Ta3SBr7 (Cm) | r2SCAN and r2SCAN+rVV10 | maximum Pockels coefficient r_max 13.5 pm/V | (n³r)_max 128 pm/V | maximum n³r/ε with ε along the applied field 27.0 pm/V